Calculated properties

Cu4SnSiO8 (No. 10) by GGA-PBE => mean distance from the Cu site to its first shell of neighbours 2.049 Å
Cu2TaCo3 (No. 8) by GGA-PBEsol => mean distance from the Cu site to its first shell of neighbours 2.545 Å